ScAgSe2 (P212121, no. 19), (001) facet, 13.1 Å film by HISS -> ionization potential 6.72 eV
HfZrS6, sheet by SCAN (remark: doubtful) -> ionization potential 6.30 eV
ordered Mg0.5Cd0.5Te (R3m, no. 160), (11-20) facet, 11.4 Å film by PBEsol -> ionization potential 5.49 eV
Cs4TlCl5 (I4), (110) surface, 7.6 Å film by HSE06 -> ionization potential 5.69 eV
Cd3Zn2Te5 (I-4m2), (100) surface, 6.7 Å film by PBEsol -> ionization potential 5.16 eV
Sn2S3, neutral antisite Sn on the S sublattice (3-fold site) in a sheet, 30-atom cell by PBEsol+D3(BJ) (remark: doubtful) -> ionization potential 5.19 eV
HfSnSe4 (P21/m), sheet, 1 layer by HSE06+D3 -> ionization potential 6.36 eV
Ag2GeSTe2 (Cmc21, no. 36), (010) facet, 10.9 Å film by LDA -> ionization potential 5.29 eV
ordered Cd0.4Zn0.6S (Cm, no. 8), (010) facet, 3.9 Å film by HSE06 -> ionization potential 6.73 eV
CsHg2GaTe4 (I222), (001) surface, 18.9 Å film by HSE06 -> ionization potential 5.78 eV
LiCrGe2O6 (C2/c, no. 15), (001) facet, 10.2 Å film by r2SCAN+rVV10 -> ionization potential 6.13 eV
Te2As2Se, neutral antisite Te on the Se sublattice in a sheet, 60-atom cell by HSE06 -> ionization potential 5.17 eV
RaAgPoF (P4/nmm, no. 129), (100) facet, 7.0 Å film by r2SCAN -> ionization potential 3.21 eV
BiInSe3 (Pnma, no. 62), (001) facet, 13.5 Å film by GAM -> ionization potential 5.38 eV
YScCu2O4 (P-3m1, no. 164), (11-20) facet, 6.7 Å film by PBEsol -> ionization potential 4.14 eV
KCeSe4 (P4/nbm, no. 125), (100) facet, 6.3 Å film by PBEsol -> ionization potential 4.10 eV